Simulation summary

compound  case  functional  remark  result
Al(CH3)2Cl adsorbed on Al-terminated γ-TiAl(110) precovered with 4.4 N(CH3)2 per nm²  1.37 nm² surface supercell  r2SCAN+rVV10//rev-vdW-DF2  the same calculation in rev-vdW-DF2 missed its lab check on clean surfaces; the slab's lower magnetic state isn't used  surface binding energy of the adsorbate, E_b (negative if bound) -0.57 eV
dangling bond on a silicon atom with two Si and one O nearest neighbors, in the vicinity of the HfO2/Si(001) interface  0.4 Å into the Si from interface 1, the upper (001) face of Si against HfO2, total charge 0, reaction: Si-H + H2O → Si-OH + H2  HISS  one path at one site in one model; not checked against measurements  reverse energy barrier 2.16 eV